Simulation summary

Experiment gives unstrained SnCu (NiAs type, P63/mmc) a = 4.198, c = 5.096 Å (298 K). NiAs-type SnCu (P6$_{3}$/mmc, No. 194) (uniaxially strained by +1.5% along [0001]) was studied in GGA-PBE, where its lattice constant a equals 4.187 Å, its lattice constant c equals 5.145 Å, its density equals 7.747 g/cm³, its mean distance to the nearest neighbour equals 2.655 Å, its shortest distance from Sn to its first shell of neighbours equals 2.738 Å and its longest distance from Sn to its first shell of neighbours equals 2.738 Å. Within rSCAN, monoclinic Ge$_{2}$ScSbTe$_{5}$ (Cm, No. 8) (remark: doubtful: it includes the strain energy of another functional's geometry) is found to have a formation energy of -0.40 eV per atom.